First-principles data

Formula, System, Theory, Remark, Result
amorphous HfO2 with 6.7 OH per nm², "reaction HfCl4 → HfCl3* + Cl* at a full inhibitor layer of 1-hexyne (bound by BuCCH + OH* → C6H9* + H2O; 5.0 per nm²), less one molecule per cell,, 1.19 nm² cell, gas at 10 Pa", transition-state theory on optB88-vdW//r²SCAN+rVV10, "not checked against measurements; from a constrained structure, not a true saddle; one patch of a glass that a learned potential made; the top may be a constrained point on the way into the layer; with estimated vibrations", log10 of the forward rate constant from the adsorbed state (s⁻¹) at 250 °C 7.0
bare Mo(110), "reaction CH3O3S* → CH3O2S* + O* at a full inhibitor layer of methanesulfonic acid (bound by MeSO3H → CH3SO3* + ½ H2; 5.9 per nm²), 1.54 nm² cell", r²SCAN+rVV10, -, Bader charge of the reacting Mo atom at the transition state 0.30 e; Bader charge of the reacting S atom at the transition state 2.41 e; Bader charge of the reacting O atom at the transition state -0.87 e
"methylated amorphous SiO2 (a model of SiOCH), with 2.8 Si-CH3 and 1.4 OH per nm², carrying the product of O-H* + Ru(dmpd)2 → O-Ru(dmpd)* + Hdmpd", "H2 adsorbed, 1.45 nm² periodic slab model", r²SCAN+rVV10, not checked against measurements; one patch of a glass that a learned potential made; the precursor's own reaction is doubtful; the slab may have a lower form, non-dissociative adsorption energy (negative if bound) -0.54 eV
clean (0001) surface of ruthenium, "reaction Ru(tmm)(CO)3 → Ru(tmm)(CO)2* + CO* (Ru(tmm)(CO)3 = tricarbonyl(trimethylenemethane)ruthenium) at a full inhibitor layer of butanoic acid (bound by nPrCOOH → C4H7O2* + ½ H2; 6.3 per nm²), 1.57 nm² supercell, gas pressure 10 Pa", transition-state theory on optB88-vdW//r²SCAN+rVV10, "not checked against measurements; a surface atom is drawn up, over an unknown barrier; from a constrained structure, not a true saddle; the final products' energy is unknown; the inhibitors move aside, over an unknown barrier; the top may be a constrained point on the way into the layer; with estimated vibrations", "log10 of the net rate per site in s⁻¹ at 150 °C, ignoring competing reactions -75.4; log10 of the net rate per site in s⁻¹ at 250 °C, ignoring competing reactions -61.2; log10 of the net rate per site in s⁻¹ at 350 °C, ignoring competing reactions -51.6"
clean (100) surface of TiN, "bis(acetylacetonato)dioxomolybdenum adsorbed on a full inhibitor layer of butanethiol (bound by BuSH → C4H9S* + ½ H2; 5.6 per nm²), 1.78 nm² periodic slab model", rev-vdW-DF2//r²SCAN+rVV10, not checked against measurements; its electronic state is in doubt; the reference layer relaxed to a lower form, non-dissociative adsorption energy (negative if bound) -0.54 eV
clean (111) surface of copper, "reaction Ru(acac)2(CO)2 → C12H13O6Ru* + H* (by C-H scission; Ru(acac)2(CO)2 = bis(acetylacetonato)dicarbonylruthenium), 1.48 nm² supercell, gas pressure 10 Pa", transition-state theory on rev-vdW-DF2//r²SCAN+rVV10, this method missed its lab check on sticking probabilities; assumes that the H is carried off; the adsorbed molecule has a nearly broken bond; with estimated vibrations, "log10 of the net rate per site in s⁻¹ at 150 °C, ignoring competing reactions -7.0; log10 of the net rate per site in s⁻¹ at 250 °C, ignoring competing reactions -6.0; log10 of the net rate per site in s⁻¹ at 350 °C, ignoring competing reactions -5.4; log10 of the net rate per site in s⁻¹ at 450 °C, ignoring competing reactions -4.9"
clean (110) surface of tungsten, "triethylaluminium adsorbed on a full inhibitor layer of aniline (bound by aniline → C6H6N* + ½ H2; 2.7 per nm²), 1.48 nm² periodic slab model", r²SCAN+rVV10, -, "shortest distance from the molecule's Al to an inhibitor's N 2.06 Å; vertical position of the precursor's Al atom relative to the topmost non-hydrogen atom of the unperturbed layer, positive above -0.4 Å; net Bader charge on the adsorbed molecule 0.00 e"
"amorphous Ta2O5 with 4.7 OH per nm², carrying the product of O-H* + RuCpEt(CO)2 → O-Ru(C5H5)(CO)2* + C2H6", "reaction Ru(C5H5)(CO)2* + H2 → RuH(CO)2* + CpH, 1.27 nm² cell", r²SCAN+rVV10, not checked against measurements; one patch of a glass that a learned potential made; other bonds change too; the gaseous product is hardly bound there; the slab has a lower form, ΔE_rxn (separated reactants → adsorbed products) 1.13 eV
"wz-CoO(0001) with 5.7 bridging OH nm⁻², as a model of the native oxide on cobalt", "reaction Mo(C6H6)2 → Mo(C6H6)* + C6H6, 1.40 nm² supercell, gas pressure 10 Pa", transition-state theory on HSE06-D3(BJ)//r²SCAN+rVV10, r2SCAN+rVV10 missed its lab check on sticking probabilities; a lower path may exist; a structure isn't fully relaxed, log10 of the reactive sticking coefficient at 250 °C -7.4
OH-terminated a-MoO3 (4.1 OH/nm²) as a model for molybdenum native oxide, "MoCl5 adsorbed on a full inhibitor layer of butylphosphonic acid (bound by BuPO3H2 + OH* → PC4H10O3* + H2O; 3.4 per nm²), 1.46 nm² supercell, gas pressure 10 Pa", transition-state theory on optB88-vdW//r²SCAN+rVV10, not checked against measurements; one patch of a glass that a learned potential made; with estimated vibrations, "lg θ_eq for molecular adsorption at 400 °C, with no reactions considered -4.8"
amorphous WO3 with 4.1 OH per nm² (a model of tungsten's native oxide), "HfCl4 adsorbed on a full inhibitor layer of trimethoxy(propyl)silane (bound by Si(nPr)(OMe)3 + H* → SiC5H13O2* + CH4O; 2.0 per nm²), 1.46 nm² cell, gas at 10 Pa", transition-state theory on ωB97M-V//r²SCAN+rVV10, not checked against measurements; one patch of a glass that a learned potential made; with estimated vibrations, "lg θ_eq for molecular adsorption at 250 °C, with no reactions considered -3.8"